First-principles data

BeO (space group P63mc), wurtzite structure, in tension along [2-1-10], other stresses relaxed | DFT (r2SCAN) | stiffness of the softest long-wavelength acoustic wave (at 15% tensile strain): 69.7 GPa | stiffness of the softest long-wavelength acoustic wave (at 20% tensile strain): 35.3 GPa